Calculated properties

* low-density a-InGaZnO4 model with ρ = 5.53 g·cm⁻³, Ga atom (bonded to 4 O; to 5 O without the defect; 2.34 Å from the defect) at an O vacancy (charge 0; the missing O was bonded to 1 In, 2 Ga and 1 Zn; nearest metals Zn at 1.5 Å, Ga at 1.7 Å, Ga at 2.3 Å, In at 2.4 Å and Ga at 3.7 Å): r2SCAN meta-GGA (remark: such values missed their lab check; a learned potential made the glass) quadrupole coupling C_Q of ⁷¹Ga 17.5 MHz, field-gradient asymmetry η 0.54